At the RPBE level, one extra P atom in cobalt monosilicide (CoSi) in P2_13 (kick-out configuration on an Si site) (remark: not checked against measurements; a lower pair with a displaced host atom isn't counted; may not be converged with the cell's size) shows a formation energy relative to that of P's most stable site (extreme Co-rich limit, where a native defect costs no energy) of 6.05 eV, a formation energy relative to that of P's most stable site (extreme Si-rich limit, where a native defect costs no energy) of 4.32 eV and a formation energy relative to that of P's most stable site (chemical potentials midway between their two extremes) of 5.18 eV. At the PBEsol level, one extra P atom in zirconium disilicide (ZrSi2) in Cmcm (kick-out configuration on an Si site) (remark: not checked against measurements; a host atom left its site as it relaxed) shows a formation energy relative to that of P's most stable site (extreme Zr-rich limit, where a native defect costs no energy) of 4.13 eV, a formation energy relative to that of P's most stable site (extreme Si-rich limit, where a native defect costs no energy) of 2.34 eV and a formation energy relative to that of P's most stable site (chemical potentials midway between their two extremes) of 3.22 eV.